Calculations on a neutral Te-on-Pd antisite defect (Te_Pd) in PdPTe (space group Cm, No. 8) (24-site supercell) with LDA yield an electronic density of states near the Fermi level (within about 0.4 eV) of 0.393 states/eV per atom.

With rSCAN, we obtain for TiMoN2 (space group P-6m2, No. 187) an electronic density of states near the Fermi level (within about 0.4 eV) of 0.301 states/eV per atom.